Simulation summary

At the PBEsol on HSE06 geometries level, a N substitutional on O (N_O) in monoclinic HfO₂ (charge 0, spin 1/2, on the O site with 3 Hf at a mean 2.08 Å, about C1 symmetry, nucleus: Hf with 6 O at 2.03 to 2.25 Å and 1 N at 2.18 Å, 2.18 Å from the atom with the most spin) (remark: this charge is never the stable one; the isotropic part lacks core polarization) shows a ¹⁷⁷Hf Fermi contact hyperfine interaction of -16.1 MHz and a ¹⁷⁷Hf anisotropic hyperfine parameter b (A∥ = a + 2b) of -0.47 MHz.